Computed values

Compound  Symmetry  Functional  E$_{f}$ [eV atom⁻¹]
Ga$_{2}$ZnZr  P4/mmm  r²SCAN+SOC  -0.53